DFT results

With DFT-r2SCAN, we obtain for ordered In0.5Al0.5P0.5As0.5 in P3m1, trigonal a C33 of 153.0 GPa, a C44 of 30.98 GPa, a ν_H of 0.276, a theoretical Vickers hardness (H_v, empirical model) of 5.716 GPa, a longitudinal sound speed in the polycrystalline material of 5.360 km s⁻¹ and a transverse elastic wave velocity in the polycrystal of 2.983 km s⁻¹.
Calculations on Ir3Mn2Ge in P-3m1, trigonal (at a pressure of 6 GPa) with DFT-r2SCAN yield a C33 of 468.2 GPa, a C44 of 97.01 GPa, a maximum site-projected spin moment of 3.809 μ_B, a ν_H of 0.321, a longitudinal sound speed in the polycrystalline material of 5.219 km s⁻¹ and a transverse elastic wave velocity in the polycrystal of 2.681 km s⁻¹.